Compound	Symmetry	Theory	Result
half-Heusler TaIrGe	-	GGA-PBEsol	volume per atom 17.7 Å3/atom
LiCuGa2SeS3	P1, no. 1	rMS-RPBEl	electron effective mass 0.23 mₑ